Computed values

r2SCAN ΔSCF on r2SCAN+rVV10 geometries gives a Ti atom (in Cl3Ti; bonded to 3 Cl, and to O of the surface) of the adsorbed product of the step O-H* + TiCl4 → O-TiCl3* + HCl on a-Al₂O₃ (7.2 OH/nm²) (coverage 0.90 × 10¹⁴ cm⁻²) (remark: its lab check passed, but had no case like this; one small patch, and a learned potential made the glass; the surface is metastable, as it has a lower form; its calibration, in a metal, may not carry over; the product may have lower forms; less sure, as electrons probably drifted into a level that the hole pulls down; less sure for a transition metal in a compound) a Ti 2p3/2 binding energy (referenced to the vacuum level of the adsorbate-free surface, calibrated to one measured line) of 462.91 eV.
LAK ΔSCF on r2SCAN geometries predicts that a Ti atom (bonded to 5 N at 2.02 to 2.17 Å and 1 O at 2.18 Å; bonded to the added O; 4.2 Å into the electrode from the electrode's outer plane) at O on N's site (4.2 Å into the electrode from the electrode's outer plane) in a stack of TiN(001)/monoclinic HfO₂(010)/TiN(001) capacitor (remark: atoms' shifts narrowly missed their lab check; one small model of the interface; the stack has a lower, rebuilt form) has a Fermi-level-referenced Ti 2p3/2 binding energy (calibrated with one measured line) of 454.88 eV and an EB(Ti 2p) − mean EB(Ti 2p, defect-free electrode interior) of -0.08 eV.
r2SCAN ΔSCF on r2SCAN+rVV10 geometries gives a surface Ti atom (bonded to 8 Si, and to S of the adsorbate; level with the adsorbate-free surface's top heavy atom) beside intact adsorbed COS on clean C54 TiSi₂(001) surface (coverage 0.64 × 10¹⁴ cm⁻²) (remark: its lab check passed, but had no case like this; the thin slab distorts; the surface is metastable, as it has a lower form; partly dissociated, with a bond stretched by over 18%; its calibration, in a metal, may not carry over) a Ti 2p3/2 BE (vs. EF, one-point calibration to experiment) of 453.85 eV.
HSE06 ΔSCF on r2SCAN+rVV10 geometries gives a Ti atom (in C9H21O3Ti; bonded to 3 O, and to 2 O of the surface) of the adsorbed product of the step Ti(OiPr)4 → Ti(OiPr)3* + OiPr* on pristine anatase TiO₂(101) (coverage 0.86 × 10¹⁴ cm⁻²) (remark: its lab check passed, but had no case like this; its calibration, in a metal, may not carry over; the product may have lower forms; less sure for a transition metal in a compound) a Ti 2p3/2 binding energy (referenced to the vacuum level of the adsorbate-free surface, calibrated to one measured line) of 463.60 eV.
r2SCAN ΔSCF on r2SCAN+rVV10 geometries predicts that a surface Ti atom (bonded to 5 N and H, and to B of the adsorbate; 0.1 Å below the adsorbate-free surface's top heavy atom) beside the adsorbed product of the step BH3 → BH2* + H* on clean (100)-oriented TiN surface (coverage 0.86 × 10¹⁴ cm⁻²) (remark: its lab check passed, but had no case like this; its calibration, in a metal, may not carry over; the product may have lower forms) has a Ti 2p3/2 BE (vs. EF, one-point calibration to experiment) of 454.86 eV.
r2SCAN ΔSCF on r2SCAN+rVV10 geometries predicts that a Ti atom (bonded to 4 I, and to 3 Si and 4 Ni of the surface) of intact adsorbed TiI4 on clean (010)-oriented NiSi surface (Pnma convention, b shorter than a and c) (coverage 0.89 × 10¹⁴ cm⁻²) (remark: its lab check passed, but had no case like this; the thin slab distorts; the surface is metastable, as it has a lower form; partly dissociated, with a bond stretched by over 18%; its calibration, in a metal, may not carry over; at best metastable, as a reacted form is lower; less sure for a transition metal in a compound) has a Ti 2p3/2 BE (vs. EF, one-point calibration to experiment) of 454.50 eV.
RPBE ΔSCF on r2SCAN+rVV10 geometries gives a surface Ti atom (bonded to H and 9 Ti, and to C and Si of the adsorbate; 0.3 Å below the adsorbate-free surface's top heavy atom; one of 2 alike) beside reacted SiMe3Cl (split into C3H7Si (on Ti), 2 × H (on Ti) and Cl (on Ti)) on clean Ti(0001) (coverage 0.84 × 10¹⁴ cm⁻²) (remark: its lab check passed, but had no case like this; other products may be lower) a Ti 2p3/2 BE (vs. EF, one-point calibration to experiment) of 453.58 eV and a ΔBE(Ti 2p3/2) vs. the substrate peak of -0.15 eV.